Calculated properties

formula & system & theory & remark & quadrupole coupling C_Q of ⁶⁷Zn [MHz] & field-gradient asymmetry η \\
\hline
low-density amorphous InGaZnO₄ (5.53 g/cm³) & Zn atom (neighbours O at 1.84, 1.90 and 2.02 Å; nearest metal Zn at 2.88 Å; 2.37 Å from the defect) at an O vacancy (charge +2; the missing O was bonded to 1 In, 1 Ga and 1 Zn; nearest metals Zn at 2.4 Å, In at 2.5 Å, Ga at 2.7 Å, Zn at 3.0 Å and In at 3.2 Å) & HSE06 on r2SCAN geometries & such values missed their lab check; a learned potential made the glass; the sign means little, as η is near 1 & 44.2 & 0.97 \\